First-principles data

[r2SCAN+rVV10] orthorhombic K2 Rb1 Te3 (Cmcm): density = 3.58 g/cm³, energy above competing phases = 53 meV/atom, cohesive energy = 2.66 eV/atom, states at Fermi level = 0.56 per eV per atom
[r2SCAN] monoclinic B2 Ba1 F2 O3 (C2): density = 4.56 g/cm³, cohesive energy = 6.24 eV/atom
[r2SCAN] Sc2MgH2 (I4/mmm): density = 2.65 g/cm³, energy above competing phases = -10 meV/atom, cohesive energy = 3.36 eV/atom, states at Fermi level = 0.33 per eV per atom
[r2SCAN+rVV10] orthorhombic Cr1 I1 S1 (Pmmn): density = 4.56 g/cm³, energy above competing phases = 11 meV/atom, cohesive energy = 3.62 eV/atom